Task: estimate the r2SCAN result for Zr2MnVPt4 (space group Cmmm, no. 65).
Answer: computed band gap 0.00 eV

Q: What does r2SCAN give for BaPt3Si2 (space group P6/mmm, no. 191) (in the unit cell of BaPt3Ge2)?
A: The computed band gap is 0.00 eV.

Task: estimate the MN12-SX result for Mg3BN3 (space group P4/mmm) (-1.6% biaxial strain in the (001) plane).
Answer: computed smallest direct gap 1.726 eV

Q: What does r2SCAN+D3(BJ) give for As4Se3 (space group R-3m, no. 166) (P = 4.5 GPa)?
A: The change in volume is -9.079 %.

Q: What does r2SCAN give for ScIn2GaN4 (space group C2/m, no. 12)?
A: The mean distance from the Ga site to its 6 nearest neighbours is 2.191 Å.

Q: What does PBEsol+D3 give for Ga3Al2Bi3Sb2 (space group C2, no. 5) (remark: doubtful: it includes the strain energy of another functional's geometry)?
A: The formation energy is 0.00 eV/atom.

Q: What does r2SCAN give for WMoRu2 (space group Pmmm, no. 47)?
A: The volume is 14.7 Å³/atom.

Task: estimate the PBEsol result for Ca2La4Pd3Pt3 (space group I4/mmm, no. 139).
Answer: formation energy -0.83 eV/atom

Task: estimate the PBEsol result for B11 TiCu (under biaxial strain of +3% in the (110) plane, other dimensions fixed) (remark: without LO-TO splitting).
Answer: highest zone-center phonon frequency 284 cm-1

Q: What does HSE06 give for TiGeP2O (space group Cc)?
A: The computed band gap is 1.38 eV.

Q: What does DD-r2SCANH give for ZrSiO4 (space group I-4m2, no. 119)?
A: The computed smallest direct gap is 8.924 eV.

Task: estimate the PET-MAD-S 1.6 (machine-learned potential) result for CaAg2Sn (space group Fm-3m).
Answer: lowest optical phonon at the zone centre (negative if imaginary) 78.91 cm⁻¹